Calculations on the surface reaction PH(ads) → H(ads) + P(ads) on Co(0001) with RPBE//rev-vdW-DF2 (remark: not checked against measurements) yield a reaction energy with each species adsorbed separately of -0.48 eV.